Simulation summary

crystal; system; theory; remark; result
amorphous HfO2 with 6.7 OH per nm²; "reaction C8H17S* + H2O → OctSH + OH* at a full inhibitor layer of 1-octanethiol (bound by OctSH + OH* → C8H17S* + H2O; 4.2 per nm²), 1.19 nm² cell, gas at 10 Pa"; transition-state theory on HSE06-D3(BJ)//r2SCAN+rVV10; "r2SCAN+rVV10 missed its lab check on layers' densities and losses; one patch of a glass that a learned potential made"; "Arrhenius activation energy of the reaction from the adsorbed state (250 °C) 0.78 eV; log10 of the rate constant of the reaction from the adsorbed state in s⁻¹ (250 °C) 5.1; log10 of the reverse rate constant in s⁻¹ (250 °C) 2.5; Arrhenius activation energy of desorption of the gaseous product (250 °C) 1.53 eV; log10 of the rate constant of desorption of the gaseous product in s⁻¹ (250 °C) 5.6; log10 of the reaction probability per collision (250 °C) -2.9"
W(110), with half a layer of O in threefold hollows (2×1); "reaction [C4H9S]* + HfCl4 → Cl* + [C4H9S]HfCl3 at a full inhibitor layer of butanethiol (bound by BuSH → C4H9S* + ½ H2; 5.3 per nm²), 1.70 nm² cell, gas at 10 Pa"; transition-state theory on r2SCAN+rVV10; "not checked against measurements; from a constrained structure, not a true saddle; with estimated vibrations"; "Arrhenius activation energy of the reaction from the adsorbed state (250 °C) 4.40 eV; log10 of the prefactor of the reaction from the adsorbed state in s⁻¹ (250 °C) 12.4; log10 of the rate constant of the reaction from the adsorbed state in s⁻¹ (250 °C) -30.0; log10 of the reaction probability per collision (250 °C) -43.7"
amorphous SiO2 with 4.1 OH/nm²; "reaction [C7H5O2]* + MoCl5 → Cl* + [C7H5O2]MoCl4 at a full inhibitor layer of benzoic acid (bound by PhCOOH + OH* → C7H5O2* + H2O; 3.4 per nm²), 1.45 nm² cell, gas at 10 Pa"; transition-state theory on optB88-vdW//r2SCAN+rVV10; "not checked against measurements; one patch of a glass that a learned potential made; the slab has a lower form; with estimated vibrations"; "Arrhenius activation energy of the reaction from the adsorbed state (400 °C) 2.09 eV; log10 of the rate constant of the reaction from the adsorbed state in s⁻¹ (400 °C) -3.4; log10 of the reverse rate constant in s⁻¹ (400 °C) -5.4; Arrhenius activation energy of desorption of the gaseous product (400 °C) 1.17 eV; log10 of the rate constant of desorption of the gaseous product in s⁻¹ (400 °C) 9.8; log10 of the reaction probability per collision (400 °C) -14.5"
a-Si3N4 slab terminated by NH2 (4.3 nm⁻²) and NH (4.3 nm⁻²); "reaction [C8H17O3P]H* + Hf(NMe2)4 → [C8H17O3P]Hf(NMe2)3* + HNMe2 (Hf(NMe2)4 = tetrakis(dimethylamido)hafnium) at a full inhibitor layer of octylphosphonic acid (bound by OctPO3H2 + NH2* → PC8H18O3* + NH3; 4.3 per nm²), less one molecule per cell,, 1.16 nm² cell, gas at 10 Pa"; transition-state theory on rev-vdW-DF2//r2SCAN+rVV10; "not checked against measurements; from a constrained structure, not a true saddle; its edge-sharing tetrahedra may be unusually reactive; one patch of a glass that a learned potential made; the reference layer relaxed to a lower form; the slab has a lower form; with estimated vibrations"; "Arrhenius activation energy of the reaction from the adsorbed state (250 °C) 1.32 eV; log10 of the rate constant of the reaction from the adsorbed state in s⁻¹ (250 °C) -4.1; log10 of the reverse rate constant in s⁻¹ (250 °C) 5.2; log10 of the reaction probability per collision (250 °C) -18.5"